Computed values

At the rev-vdW-DF2//r2SCAN+rVV10 level, the etch step CH3F(g) → CH3 (on 3 Co) + F (on 3 Co) (CH3F breaking its C-F bond) on pristine Co(0001) surface (0.84 nm² supercell) (remark: not checked against measurements) shows an E_ads of the reactant prior to reaction (more negative = stronger binding) of -0.20 eV and a ΔE from the separated reactants to the product of -1.39 eV.
At the DD-r2SCAN level, N(O) in hafnon (hafnium orthosilicate) (ground-state structure at each charge state q) (remark: not checked against measurements) shows a relaxation volume in charge state 0 of 2.6 Å³.
At the r2SCAN+rVV10 level, the reaction Si-N + H2 → Si-H + H-N of one molecule with one Si-N bond in hydrogenated amorphous silicon nitride (SiN:H) with 20% H (modelled as Si44N62H26) (at one 1.8 Å bond picked as typical, with the attacked Si bonded to 4 N, and the leaving N to 3 Si at angles of 113° and 140° to the bond, with the molecule beside it, before it reacts) (remark: the glass is a bond-switching model) shows a distance of the departing nitrogen atom from the attacked silicon atom of 1.80 angstrom, a distance of the molecule's attacking hydrogen atom from the attacked silicon atom of 3.77 angstrom, an interatomic distance between the reacting molecule's attacking H and the migrating H of 0.75 angstrom and a distance d(N–H) between the leaving and transferred atoms of 5.14 angstrom.
According to DFT (PBEsol), an anatase cell of 8 TiO2 units with gadolinium replacing 1 of the titanium atoms and 1 H in the interstices (energetically preferred among sampled configurations, mechanically free, P1 structure, axes a ≤ b of the anatase parent cell) (remark: the same calculation in r2SCAN+rVV10 missed its lab check; the cell is polar, so this may be a frozen ferroelectric's response) has a soft phonon frequency for polarization along a of 257 1/cm, a frequency of the soft mode polarized along b of 79 1/cm, an ω_soft (E ∥ c) of 301 1/cm, a fractional soft-mode contribution to ε_ion along a of 0.13, a relative contribution of the soft mode to the lattice dielectric constant along b of 0.49 and a ratio of the soft-mode dielectric strength to the ionic permittivity along c of 0.11.